| crystal | system | method | change in harmonic wavenumber when the defect's boron-11 atom is replaced by boron-10 [cm⁻¹] |
|---|---|---|---|
| wurtzite GaN | B–vacancy complex (B(Ga)–V(N)), charge +1, C3v symmetry, local vibrational mode: the highest of 5, 2-fold degenerate | r²SCAN | 30.4 |